With r2SCAN ΔSCF on r2SCAN+rVV10 geometries, we obtain for an O atom (in CHO2; bonded to C, and to 2 La of the surface) of reacted HCOOH (split into CHO2 (on La) and H (on O)) on pristine hexagonal La2O3(0001) (surface coverage 0.83 nm⁻²) (remark: its lab check passed, but had no case like this; the substrate's O line converged slowly; other products may be lower; a little less sure, as it converged slowly) an O 1s BE shift from the substrate signal of 3.19 eV and an O 1s final-state shift vs. the substrate line of 1.56 eV.